DFT results

compound; space group; method; result; expt.
CaTbTl2; P4/mmm, #123; r2SCAN; ΔH_f -0.50 eV atom⁻¹; -
MgO; P6_3/mmc, #194; r2SCAN; "shear modulus 97.6 GPa; modulus of elasticity 245 GPa"; "MgO (cubic, Fm-3m): Young's modulus 320 GPa; MgO (periclase, Fm-3m): shear modulus 131 GPa (298 K, VRH aggregate from single-crystal moduli)"
Mn5Si; C2/m, #12; r2SCAN; lowest formation energy of an A_B + B_A antisite defect pair 0.59 eV; -
Mo5Sb2P4; P-6m2, #187; r2SCAN; ΔH_f -0.47 eV atom⁻¹; -
Fe2Cr3O12(01-12) surface; R-3, #148; r2SCAN+U+rVV10; valence band maximum below the vacuum level 8.40 eV; -
Cu2O; Cccm, #66; r2SCAN+U+rVV10; theoretical direct gap E_g^dir 0.97 eV; Cu2O (Pn-3m): band gap 2.17 eV (yellow exciton series)
ZrCu2P2(011) surface; Pnma, #62; RPBE; "adsorption energy of atomic hydrogen at the GGA-RPBE level 0.32 eV; *CO adsorption energy ΔE from RPBE -0.67 eV; E_ads(H) − E_ads(CO) (RPBE) 0.99 eV"; -
Cu2Ti5O12(100) surface; P2/c, #13; r2SCAN+U+rVV10; specific surface energy 0.67 J m-2; -
TaSbO5; Cc, #9; r2SCAN; "theoretical density 7.71 g/cm3; E_hull (compound itself excluded from the hull) -17 meV per atom; cohesive energy per atom 5.76 eV atom⁻¹"; -
orthorhombic Zr2WO4(PO4)2; -; r2SCAN; volume per atom 15.8 Å³ per atom; -
ordered Ba0.5Ca0.5Be2N2(001) surface; P4/nbm, #125; r2SCAN; specific surface energy 0.88 J m-2; -
MgBeTe2; Pna2_1, #33; r2SCAN; magnetic moment 0.00 μ_B/atom; -